Simulation summary

1. S-covered Ru(0001) at a coverage of 11.9 S atoms/nm², starting from the clean surface, 0.76 nm² surface cell: r²SCAN+rVV10 (remark: a rebuilt layer, which a real surface needn't reach; from a provisional projection) avg. ICOHP(Ru–Ru) of intact backbonds before modification (lifted surface Ru bound to 4 added S) -1.50 eV, ⟨ICOHP⟩ of intact backbonds to Ru after modification (lifted surface Ru bound to 4 added S) -0.63 eV